Simulation summary

1. AlGaNb (Imm2): r2SCAN average volume per atom 16 A^3/atom
2. zinc-blende SZn: HSE06 calculated minimum direct band gap 3.38 eV; vs expt.: band gap 3.84 eV (β, zincblende)
3. MnO7V3 (Pnma): r2SCAN+U calculated minimum direct band gap 1.97 eV
4. Y2ZnSe4 (Fd-3m), (100) surface: r2SCAN+rVV10 (remark: may be polar) surface energy γ 0.8 J m⁻²